Calculations on Hf–N bond breaking by HF(aq) aided by H3O⁺(aq) at an oxidized hafnium nitride surface (cluster model: HfF3-NH2) (3 further explicit waters, etchant at 1 mol/L, its parts already together, a path on which the metal first binds the new group) with r²SCAN-D4/SMD//B3LYP-D4 (remark: this method missed its lab check; the change with temperature is unreliable; the metal has fewer neighbors than in many solids, so may react far more easily than its film; the metal may hold too few waters; ωB97M-V's barriers on metals are below measured ones) yield a log10 of the Eyring rate per bond in s⁻¹ (80 °C, 1 mol/L of preassociated etchant) of 6.1.

With RPBE on r²SCAN geometries, we obtain for zirconium at the silicon position (Zr_Si) in tetragonal MoSi2 (I4/mmm, no. 139) (rich limits set by the pure elements or spontaneous vacancies, ignoring other compounds) (remark: not checked against measurements; may not be converged with the cell's size) a solution energy (Mo-rich, Zr from bulk Zr) of 1.23 eV and a solution energy (Si-rich, Zr from bulk Zr) of 1.92 eV.

With TASK, we obtain for interstitial O atom in the vicinity of the a-Al2O3/a-InGa3Zn2O8 interface (6.9 Å into the amorphous InGa3Zn2O8 from interface 2, bonded to 2 O at charge +2, bonded to 1 Ga + 2 In at charge -2) (remark: one site in one model; the same calculation in HSE06 missed its lab check) a transition level above valence band of amorphous InGa3Zn2O8 (+2/+1) of 0.15 eV and a transition level above valence band of amorphous InGa3Zn2O8 (+1/0) of 0.88 eV.

With RPBE, we obtain for cubic Ni3Si (Pm-3m, no. 221) (L12 structure, in tension along [110], other stresses relaxed) (remark: past the first instability in r2SCAN) a true tensile stress (at 5% tensile strain) of 9.72 GPa, a true tensile stress (at 7.5% tensile strain) of 12.1 GPa, a true tensile stress (at 8.8% tensile strain) of 12.7 GPa, a true tensile stress (at 10% tensile strain) of 12.8 GPa, a true tensile stress (at 11.2% tensile strain) of 12.6 GPa and a true tensile stress (at 12.5% tensile strain) of 12.0 GPa.

With r²SCAN+rVV10, we obtain for a shorted MIM capacitor with a wurtzite Al0.67Sc0.33N(0001) dielectric and Mo(110) electrodes (8 cation planes thick, ordered alloy with zigzag chains of the rarer cation, at +2% biaxial strain, bcc Mo strained to fit the film, abrupt single-domain model, planes counted from the interface that the polarization points away from) (remark: not checked against measurements; the electrode is strained by up to 5.7%) a mean cation Bader charge in cation plane 7 of 2.22 e and a mean cation Bader charge in cation plane 8 of 2.05 e.

Calculations on an O atom (bonded to 3 In and 1 Ga; 2.96 Å from the defect) at interstitial H (charge +1; as a hydroxyl; nearest metals In at 2.5 Å, In at 2.6 Å, In at 2.8 Å, Ga at 2.9 Å and In at 3.0 Å) in amorphous In-Ga oxide (In:Ga = 2:1) with LAK on r²SCAN geometries (remark: such values missed their lab check; a learned potential made the glass; includes a lasting rearrangement of the glass) yield a quadrupole coupling C_Q of ¹⁷O of -2.12 MHz.

Calculations on rhenium at the zirconium position (Re_Zr) in hexagonal ZrB2 (P6/mmm, no. 191) (rich limits set by the pure elements or spontaneous vacancies, ignoring other compounds) with PBEsol on r²SCAN geometries (remark: not checked against measurements; may not be converged with the cell's size) yield a solution energy (Zr-rich, Re from bulk Re) of 3.91 eV and a solution energy (B-rich, Re from bulk Re) of 0.67 eV.

Calculations on an O atom (neighbours Ga at 1.86 Å (which has 4 O), Ga at 1.89 Å (4 O), Ga at 2.00 Å (4 O); 2.62 Å from the defect) at an O vacancy (charge +1; the missing O was bonded to 2 Ga and 1 Zn; nearest metals Ga at 1.6 Å, Zn at 1.8 Å, Ga at 3.1 Å, Zn at 3.3 Å and Ga at 3.5 Å) in amorphous Ga-Zn oxide (Ga:Zn = 2:1) with LAK on r²SCAN geometries (remark: not checked against measurements; a learned potential made the glass; this form is never the stable one in HSE06) yield an isotropic ¹⁷O hyperfine coupling of -84.0 MHz, a principal ¹⁷O hyperfine value (smallest in size) of -77.0 MHz, a principal ¹⁷O hyperfine value (middle in size) of -77.0 MHz and a principal ¹⁷O hyperfine value (largest in size) of -98.0 MHz.